Computed values

Task: estimate the r²SCAN + Landauer transport result for the C49 ZrSi2(001) / 2.4 O atoms per nm² / C49 ZrSi2(001) junction (listed from the bottom up, close-packed rows parallel) (remark: this method missed its lab check on sharp joins of pure metals; an idealized interface; may not be converged).
Answer: RA product 1.05 fΩ m², mean reflection coefficient for electrons 28.0 % and Landauer conductance per unit area 0.2675 ×10¹⁵ S/m²

Q: What does r2SCAN give for an O atom (bonded to 3 Ga; 2.63 Å from the defect) at interstitial H (charge -1; as H on metal; nearest metals Ga at 1.6 Å, Ga at 2.2 Å, Ga at 3.2 Å, Ga at 3.3 Å and In at 3.4 Å) in non-crystalline In–Ga–Zn oxide with [In]:[Ga]:[Zn] = 1:4:1 (remark: not checked against measurements; a learned potential made the glass; usually not the lowest form at this charge; includes a lasting rearrangement of the glass; without the cell's charged background, about 0.2 eV higher per unit of positive charge; with the core hole its sign may differ)?
A: The initial-state contribution to the O 1s binding energy shift from the average over O atoms in the defect-free film is -0.90 eV and the change in the atom's initial-state O 1s binding energy on introducing the defect is -0.13 eV.

Task: estimate the ωB97M-V//PBE0-D3(BJ) result for the gas-phase reaction SeMeBr → SeMe + Br.
Answer: enthalpy of bond dissociation at 298 K 203.1 kJ mol⁻¹, reaction free energy at 298 K and 1 bar 169 kJ mol⁻¹, reaction free energy at 500 K and 1 bar 145 kJ mol⁻¹ and reaction free energy at 700 K and 1 bar 122 kJ mol⁻¹

Q: What does r²SCAN+rVV10 give for the reaction O(surface) + 2 HBr(g) → 2 Br(surface) + H2O(g) on initially bare MgO(100), after replacing 5.7 O per nm² by 2 Br each (1.41 nm² cell) (remark: not checked against measurements; a rebuilt layer, which a real surface needn't reach)?
A: The avg. reaction energy, zero to current coverage is -0.86 eV and the average ΔE of reaction over the coverage range from 2.8 per nm² to the present coverage is -0.65 eV.

Task: estimate the ωB97M-V//ωB97X-D3(BJ) result for gaseous BMe(NSi2H6) (name: (disilylamido)(methyl)boron) (remark: not checked against measurements).
Answer: EA (adiabatic, to the rearranged anion) 2.14 eV

Task: estimate the PBEsol result for Sc-doped wurtzite GaN with Sc on 8.33% of cation sites ((0001) film at 0% biaxial strain, one quasi-random Ga44Sc4N48 cell) (remark: not checked against measurements).
Answer: piezoelectrically stiffened longitudinal sound velocity along the c axis 7.66 km/s

Task: estimate the HSE06 result for an O dangling bond (backed by one Si) with added H near the interface of SiO2 on Si0.75Ge0.25(110) strained to Si (5.8 Å into the amorphous SiO2 from interface 1) (remark: one site in one model).
Answer: total spin moment in charge state 0 0.00 μ_B

Task: estimate the scalar-relativistic r²SCAN result for a neutral Li atom interacting with a neutral Cl atom in vacuum (lowest electronic state found, head-on collision, by centre-of-mass energy) (remark: not checked against measurements).
Answer: r_min at 1000 eV 0.2298 Å and r_min at 3000 eV 0.120 Å

Task: estimate the RPA@PBEsol//r²SCAN+rVV10 result for InMe3 adsorbed on fluorinated α-Al2O3(0001), with 15.3 bridging F per nm² (coverage 0.73 per nm², intact) (remark: not checked against measurements).
Answer: adsorption energy E_ads (negative = exothermic) -0.28 eV

Task: estimate the LAK on r²SCAN geometries result for an O atom (bonded to 1 Ga and 3 Zn; 3.40 Å from the defect) at an O vacancy (charge 0; the missing O was bonded to 3 In and 1 Zn; nearest metals In at 1.5 Å, In at 2.0 Å, In at 2.4 Å, Zn at 2.5 Å and Zn at 3.1 Å) in amorphous form of InGaZnO4 (remark: such values missed their lab check; a learned potential made the glass).
Answer: nuclear quadrupole coupling constant C_Q of ¹⁷O -1.98 MHz

Q: What does r²SCAN+rVV10+SOC give for free-standing monolayer WSi2N4?
A: The computed energy band gap is 2.23 eV.

Task: estimate the CCSD(T)//ωB97X-D3(BJ) result for the gas-phase dissociative electron attachment e⁻ + V(O)Me2 → V(O)Me + CH3⁻ (remark: not checked against measurements; some of this molecule's thresholds have a large triples correction).
Answer: minimum energy thermochemically required for the reaction at 0 K 2.63 eV

Task: estimate the HISS result for S_{O} in monoclinic zirconium oxide in P2_1/c (on the O site with 3 Zr neighbours at a mean 2.09 Å, net spin 1 μB at charge +1 and 0 μB at charge 0) (remark: it has rearranged away from the named sites; one charge is never the lowest (negative U); the host also self-traps holes; from an extrapolated curve; such barriers missed their lab check, and real ones can be far lower).
Answer: classical hole-capture energy barrier from the crossing of the configuration-coordinate curves, initial charge 0 0.41 eV

Task: estimate the r2SCAN result for N_{i} in 4H-carborundum (4H polytype, charge 0, Cs symmetry, local vibrational mode: the 4th highest of 4, in a phonon gap).
Answer: fractional contribution of a nearby silicon atom to the kinetic energy of the mode (lesser of 2 such contributions) 0.06

Q: What does PBE0-D3(BJ)//ωB97X-D3(BJ) give for the pre-reactive complex of the abstraction CoCl2 + SiH3 → CoCl + SiH3Cl in the gas phase (triplet) (remark: not checked against measurements)?
A: The H(298 K) − ΣH(free reactants, 298 K) is -133.1 kJ mol⁻¹.

Q: What does PBEsol give for Ag2/H-Si(111), with one H on every top Si atom (unreacted with the surface) (remark: the same calculation in r2SCAN+rVV10 missed its lab check)?
A: The energy of the heaped or upright form less the flat-lying form is 0.04 eV.